First-principles data

[PBEsol ΔSCF on r2SCAN+rVV10 geometries] fluorinated bixbyite In2O3(111), with 10.1 F per nm², surface In atom (bonded to 4 F and 3 O; 2.1 Å below the surface's top heavy atom) (remark: its lab check passed, but had no case like this; one of several forms of this termination): indium 3d5/2 core-electron binding energy shift (ΔCEBE) from the same level in the substrate = 0.91 eV
[HSE06 ΔSCF on r2SCAN+rVV10 geometries] pristine am-InGaZnO4 surface, surface In atom (bonded to 3 O, and to C of the adsorbate; 0.6 Å below the adsorbate-free surface's top heavy atom) beside reacted AlMe3 (split into C2H6Al (on O and Zn) and CH3 (on In)), 0.86 nm⁻² coverage (remark: its lab check passed, but had no case like this; one small patch, and a learned potential made the glass; other products may be lower): indium 3d5/2 core-electron binding energy shift (ΔCEBE) from the same level in the substrate = -0.37 eV